DFT results

Task: estimate the hybrid DFT (HSE06) result for WCoFe6 in Fmmm.
Answer: DOS near EF (about ±0.2 eV) 0.504 states/eV per atom, spin polarization around the Fermi energy -23.11 % and highest spin moment of any atom 2.994 Bohr magnetons

Q: What does DFT (LDA) give for TiNbSe₂Te₂ in P3m1?
A: The DOS near EF (about ±0.2 eV) is 0.628 states/eV per atom.

Q: What does DFT (r2SCAN) give for Fe6InGaB in P-6 (spins ferromagnetic)?
A: The DOS near EF (about ±0.2 eV) is 0.573 states/eV per atom, the spin polarization around the Fermi energy is -69.92 % and the highest spin moment of any atom is 2.771 Bohr magnetons.

Task: estimate the SOGGA11 result for ZnSnSeTe in Amm2.
Answer: DOS near EF (about ±0.2 eV) 0.397 states/eV per atom and Fermi velocity averaged over the Fermi surface 6.583 10⁵ m/s

Task: estimate the DFT (r2SCAN) result for Cr5Ir in P4/mmm (at 2 GPa) (remark: doubtful).
Answer: DOS near EF (about ±0.2 eV) 0.541 states/eV per atom, spin polarization around the Fermi energy 58.43 % and highest spin moment of any atom 1.971 Bohr magnetons

Q: What does vdW-DF-C09 give for La2CuSn6 in Amm2 (+3% biaxial strain in the (001) plane)?
A: The DOS near EF (about ±0.2 eV) is 0.326 states/eV per atom.

Task: estimate the DFT (PBEsol) result for WMoIrCu in Pmm2 (+2% uniaxial strain along [010], other dimensions held).
Answer: DOS near EF (about ±0.2 eV) 0.684 states/eV per atom, Fermi velocity averaged over the Fermi surface 4.027 10⁵ m/s, E_strain 9.028 meV/atom and σ_uniaxial (tensile > 0) 10.12 GPa

Q: What does AM05 give for Ag4Al3 in I4mm (+1.2% biaxial strain in the (001) plane) (remark: doubtful)?
A: The DOS near EF (about ±0.2 eV) is 0.406 states/eV per atom.

Task: estimate the vdW-DF-cx result for LuAuSi in P6̄m2 (+0.75% uniaxial strain along [0001]).
Answer: DOS near EF (about ±0.2 eV) 0.278 states/eV per atom

Task: estimate the DFT (PBEsol) result for Mo₂Ag₃Co₃ in Amm2 (-3% uniaxial strain along [010]).
Answer: DOS near EF (about ±0.2 eV) 1.055 states/eV per atom, highest spin moment of any atom 0.123 Bohr magnetons, E_strain 8.103 meV/atom and σ_uniaxial (tensile > 0) -6.508 GPa

Q: What does DFT (PBEsol) give for RuCoCuAl in P4mm (+4.5% shear strain between [001] and [110])?
A: The DOS near EF (about ±0.2 eV) is 1.172 states/eV per atom, the Fermi velocity averaged over the Fermi surface is 2.570 10⁵ m/s, the spin polarization around the Fermi energy is -38.91 %, the highest spin moment of any atom is 1.060 Bohr magnetons, the E_strain is 11.59 meV/atom and the tangential stress is 6.840 GPa.

Q: What does DFT (r2SCAN) give for Ru2PtPdNi4 in Pmm2 (+2% biaxial strain in the (010) plane, other dimensions held)?
A: The DOS near EF (about ±0.2 eV) is 1.750 states/eV per atom, the E_strain is 15.45 meV/atom and the average in-plane stress (tensile positive) is 9.573 GPa.